Simulation summary

According to PBE0-D3(BJ)/SMD//B3LYP-D4, Si–N bond cleavage in Si(CH3)(OH)2-NHSiH3 (a cluster model of SiCN) by HF together with H3O⁺ in aqueous solution (associative mechanism, 3 additional explicit waters, preformed etchant complex at 1 mol/L) (remark: this method missed its lab check) has a Gibbs free energy of the reactant complex relative to the separated reactants at 25 °C of 2.4 kJ mol⁻¹, a Gibbs free energy of the first transition state (Si-F bond formation and 2 H transfers) relative to the separated reactants at 25 °C of 25.5 kJ mol⁻¹, a G(first intermediate, adduct) − G(separated reactants) at 25 °C of -6.1 kJ mol⁻¹, a Gibbs free energy of the second intermediate (adduct) relative to the separated reactants at 25 °C of 0.2 kJ mol⁻¹ and a Gibbs energy ΔG of the post-reactive complex relative to the reactants at infinite separation (25 °C) of -68.1 kJ mol⁻¹.